- orthorhombic Al₅Co₆Nb (Cmmm, no. 65): PBEsol theoretical band gap 0.00 eV
- orthorhombic SnAg₅(010) surface (Cmmm, no. 65), slab thickness = 18.1 Å: HSE06 theoretical band gap 0.00 eV
- rhombohedral LaOH(112̄0) surface (R3̄m, no. 166), slab thickness = 6.0 Å: HISS theoretical band gap 3.70 eV
- hexagonal GaMg₃(112̄0) surface (P6̄m2, no. 187), slab thickness = 7.9 Å: HSE06 theoretical band gap 0.00 eV
- Hf2ZrTiN4 (R-3m), (11-20) surface, 7.9 Å film: HSE06 theoretical band gap 0.00 eV
- rhombohedral RuV₃Te₆ (R3̄, no. 148): PBEsol (remark: not the ground state) theoretical band gap 0.00 eV
- tetragonal Ru₂CaC₂(100) surface (I4/mmm, no. 139), slab thickness = 7.5 Å: r2SCAN theoretical band gap 0.00 eV
- tetragonal Ta₄HfSi₃(101) surface (I4/mcm, no. 140), slab thickness = 6.8 Å: HSE06 theoretical band gap 0.00 eV